DFT results

compound; case; method; remark; removal energy (at the easiest site found, with any ligands taken from the surface) [eV]
Cl-passivated Si0.5Ge0.5(100)-2×1 (1 Cl/dimer atom) at an added O coverage of 13.1 atoms nm⁻²; removal of one surface atom as GeCl2(g), simulation cell with a 1.23 nm² cross-section parallel to the surface; r²SCAN+rVV10; "not checked against measurements; a rebuilt layer, which a real surface needn't reach; an upper bound; one random arrangement of the alloy"; 2.17
HBr-covered hexagonal La2O3(0001) (11.6 HBr per nm², starting from the bare surface); removal of one surface atom as LaBr3(g), simulation cell with a 1.20 nm² cross-section parallel to the surface; r²SCAN+rVV10; "not checked against measurements; a rebuilt layer, which a real surface needn't reach; an upper bound"; 6.08
F adsorbed on clean Ag(100), coverage 12.0 nm⁻²; removal of one surface atom as Ag(g), simulation cell with a 1.33 nm² cross-section parallel to the surface; RPBE//r²SCAN+rVV10; "not checked against measurements; a rebuilt layer, which a real surface needn't reach; an upper bound"; 2.24
Ge(100) 2×1 with both atoms of every dimer bearing one H, and Br in place of 6.3 H per nm²; removal of one surface atom as GeBr(g), simulation cell with a 1.28 nm² cross-section parallel to the surface; r²SCAN+rVV10; "not checked against measurements; an upper bound"; 4.80
initially bare Cu2O(111), after adsorbing 9.7 HCl per nm²; removal of one surface atom as CuCl(g), 1.24 nm² cell; rev-vdW-DF2//r²SCAN+rVV10; "not checked against measurements; a rebuilt layer, which a real surface needn't reach; an upper bound"; 2.31
monolayer-H-terminated 4H-SiC(000-1), one H per surface C atom, after adsorbing 6.1 HCl per nm²; removal of one surface atom as SiCl3(g), simulation cell with a 0.98 nm² cross-section parallel to the surface; r²SCAN+rVV10; "not checked against measurements; a rebuilt layer, which a real surface needn't reach; an upper bound; on the hexagonally stacked one of this polytype's two terraces"; 2.97
bare m-ZrO2(001) in a rearranged geometry after 1:2 exchange of oxygen for chlorine at 2.8 O sites/nm²; removal of one surface atom as ZrCl4(g), simulation cell with a 1.07 nm² cross-section parallel to the surface; r²SCAN+rVV10; "not checked against measurements; a rebuilt layer, which a real surface needn't reach; an upper bound"; 4.53
Si(111):F (one F atop each top-layer Si atom) at an added F coverage of 6.9 per nm²; removal of one surface atom as SiF2(g), simulation cell with a 1.15 nm² cross-section parallel to the surface; rev-vdW-DF2//r²SCAN+rVV10; "not checked against measurements; a rebuilt layer, which a real surface needn't reach; an upper bound"; 1.74
initially bare (1-102) surface of α-Al2O3 after O → 2 F exchange at 6.6 O sites per nm²; removal of one surface atom as AlF3(g), simulation cell with a 1.22 nm² cross-section parallel to the surface; r²SCAN+rVV10; "not checked against measurements; a rebuilt layer, which a real surface needn't reach; an upper bound"; 4.37
Br/GaAs(110) with 5.9 Br atoms nm⁻² adsorbed on the originally clean surface; removal of one surface atom as GaBr(g), simulation cell with a 1.35 nm² cross-section parallel to the surface; HSE06//r²SCAN+rVV10; "not checked against measurements; a rebuilt layer, which a real surface needn't reach; an upper bound"; 2.04
O/c-TaN(100) (cubic phase) with 5.2 O atoms nm⁻² adsorbed on the originally clean surface; removal of one surface atom as Ta(g), simulation cell with a 0.77 nm² cross-section parallel to the surface; rev-vdW-DF2//r²SCAN+rVV10; "not checked against measurements; a rebuilt layer, which a real surface needn't reach; an upper bound; r2SCAN+rVV10's magnetism here may be an artefact; the starting surface has a lower form"; 11.20